With PBE+D3(BJ), we obtain for neutral antisite I on the Br sublattice (next to 3 Sn) in Pb2SnBr2I4 [P3m1] (36-atom cell, from the pure elements) a defect formation energy of 0.28 eV. Calculations on hcp Ru [P63/mmc] with PBEsol yield a mean density of states in a window of roughly ±0.2 eV centred on EF of 0.816 states/eV per atom and an average Fermi velocity of 6.461 10⁵ m/s. Calculations on the (110) facet of rock-salt SrTe [Fm-3m] (9.5 Å film) with PBE yield an ionization potential of 4.28 eV. With SCAN, we obtain for A15 Ta3Ge [Pm-3n] (remark: doubtful) a mean density of states in a window of roughly ±0.4 eV centred on EF of 0.871 states/eV per atom. Calculations on Sb replacing Te (site 4 of 4) in Mo4SSe3Te4 [P3m1] (1 in 12) with r²SCAN+rVV10 yield an a of 3.408 Å, a c-axis lattice parameter of 26.84 Å, a doped-site bond distance d_avg, averaged over the 3 nearest neighbours of 2.757 Å and a relative variation of the volume per atom of -0.542 %. With PBEsol, we obtain for the (100) facet of Y2Ni2Ge [Immm] (8.2 Å film) a workfunction of 3.56 eV. With r²SCAN+rVV10, we obtain for LiNbO3-type GaFeO3 [R3c] (remark: not the ground state; doubtful: it includes the strain energy of another functional's geometry) an alloy formation enthalpy from the R-3c parent compounds Fe2O3 and Ga2O3 of -133.6 meV per atom. Calculations on P on a lattice site in a sheet of C (2.08% P) with r2SCAN yield a doped-site bond distance d_avg, averaged over the 3 nearest neighbours of 1.713 Å and a ΔA_atom/A_atom of 0.934 %. With PBEsol, we obtain for the (010) facet of ZrO2 [Pnma] (6.0 Å film) a conduction band minimum below the vacuum level of 2.52 eV. As measured, ZrO2 (phase not stated) has an electron affinity of 2.5 eV. Calculations on anhydrite (CaSO4) [Cmcm] with PBEsol0 yield a calculated bandgap of 8.73 eV. With r2SCAN, we obtain for Y2Sc3AlIn2N8 [Pmm2] a volume per atom of 12.2 Å³ per atom. Calculations on the (010) surface of Ti2SiTe6 [C2/m] (7.3 Å film) with revPBE yield a conduction band minimum below the vacuum level of 4.52 eV. Calculations on the (10-10) facet of Ni2Ge [P63/mmc] (13.8 Å film) with PBEsol yield a workfunction of 4.79 eV. With optB86b-vdW, we obtain for Hg replacing Al (site 1 of 2) in Sc3GaAl2N6 [P1] (1 in 4) (remark: doubtful: it includes the strain energy of another functional's geometry) an energy of substitution of 6.44 eV. Calculations on the (11-20) facet of CdHgTe2 [P3m1] (9.2 Å film) with AM05 yield a conduction band minimum below the vacuum level of 3.68 eV. Calculations on Nb replacing Hf in HfTaS3Se [P3m1] (1 in 4) with PET-OMAD-S (machine-learned potential) (remark: doubtful: it includes the strain energy of another functional's geometry) yield an energy of substitution of 1.69 eV.